Simulation summary

r2SCAN meta-GGA predicts that beta-brass (CuZn) in Pm-3m, #221 (at a pressure of 4 GPa) has an electron-phonon coupling constant λ of 0.273 and an electrons' mean free path at 300 K of 20.25 nm.